Simulation summary

| crystal | space group | method | remark | highest-frequency Γ mode without LO–TO splitting [cm^-1] |
|---|---|---|---|---|
| Zn₆S₃SeTe₂ | P3m1, No. 156 | Stillinger-Weber (force field) | without LO-TO splitting | 442 |
| Na₂AgPO₄ | I4̄2m, No. 121 | DFT-PBEsol | without LO-TO splitting | 967 |